Compound & Case & Functional & Remark & Shortest bond length O-Hf [Å] & Longest bond length O-Hf [Å] & Bond length O-Ta (to the adsorbate) [Å] \\
\hline
hydroxylated monoclinic HfO2 (-111) facet with 2.3 terminal OH and 2.3 μ-OH groups per nm² & surface O atom (bonded to 3 Hf, and to Ta of the adsorbate; 1.3 Å below the adsorbate-free surface's top heavy atom) beside the adsorbed product of the step O-Ta(NtBu)(NEt2)2* + H2O → O-Ta(NtBu)(NEt2)(OH)* + HNEt2 (earlier: Ta(NtBu)(NEt2)3 binds at O-H and loses NEt2 as HNEt2), surface coverage 0.76 nm⁻² & r2SCAN+rVV10 & the product may have lower forms & 2.21 & 2.26 & 2.06 \\